{"compound": "stannite-type CuZn₂GaSe₄", "system": "temperature: 300", "method": "Boltzmann equation in the hybrid HSE06", "mean lattice thermal conductivity at 300 K by the Boltzmann equation in HSE06 [W/(m K)]": 8.48, "lattice thermal conductivity in its worst direction at 300 K by the Boltzmann equation in HSE06 [W/(m K)]": 8.10, "ratio of the best direction's lattice thermal conductivity to the worst's at 300 K by the Boltzmann equation in HSE06": 1.14, "mean width of the phonons, as a share of their frequency, at 300 K by the Boltzmann equation in HSE06 [%]": 1.40, "share of the lattice thermal conductivity that is tunnelling between modes at 300 K by the Boltzmann equation in HSE06 [%]": 2.00}
{"compound": "cubic Zn₂Ge₃O₈", "space_group": "P4₃32", "system": "temperature: 300", "method": "Boltzmann equation in the hybrid HSE06", "mean lattice thermal conductivity at 300 K by the Boltzmann equation in HSE06 [W/(m K)]": 11.87, "lattice thermal conductivity in its worst direction at 300 K by the Boltzmann equation in HSE06 [W/(m K)]": 11.87, "ratio of the best direction's lattice thermal conductivity to the worst's at 300 K by the Boltzmann equation in HSE06": 1.00, "mean width of the phonons, as a share of their frequency, at 300 K by the Boltzmann equation in HSE06 [%]": 1.45, "share of the lattice thermal conductivity that is tunnelling between modes at 300 K by the Boltzmann equation in HSE06 [%]": 4.47}